Compound & Space group & Method & Remark & Formation energy per atom [eV atom⁻¹] \\
\hline
InSc$_2$N$_3$ & P2$_1$/m & r²SCAN & - & -1.43 \\
Li2Mg2AlGaO6 & C2 & MACE-MPA-0 (machine-learned potential) & - & -2.56 \\
PdPtHfSc & F$\bar{4}$3m & HSE & doubtful: it includes the strain energy of another functional's geometry & -1.08 \\
Fr$_5$HBr$_4$ & I4/m & r²SCAN & - & -1.66 \\
CdNaCs$_2$F$_6$ & Fm$\bar{3}$m & r²SCAN & - & -2.56 \\
RuRh3 & P-6m2 & SevenNet-0 (machine-learned potential) & - & 0.04 \\
HfAuAl & P-6m2 & SCAN & doubtful: it includes the strain energy of another functional's geometry & -0.77 \\
AlPt$_6$Sc & P4/mmm & PET-OMat-S (machine-learned potential) & - & -0.87 \\
WRu2Ir & P4/mmm & SevenNet-0 (machine-learned potential) & - & -0.21 \\
FeMnPt3Ni4 & Imm2 & GGA-PBEsol & - & -0.14 \\
PtPdCa$_2$N$_2$ & Pmmm & revTPSS & - & -0.57 \\
In$_2$Si$_2$TeS$_5$ & Cm & rVV10 & - & -0.59 \\
Cd$_2$Cs$_2$F$_4$BrCl & I4mm & WC & - & -2.19 \\
W$_3$NbTi$_2$N$_6$ & R3 & MS-PBEl & doubtful: it includes the strain energy of another functional's geometry & -0.68 \\
Sc$_4$Sr$_3$O$_9$ & R$\bar{3}$m & r²SCAN & - & -3.51 \\
TiZrGe$_2$Si$_2$ & C2/m & GGA-PBEsol & - & -0.40 \\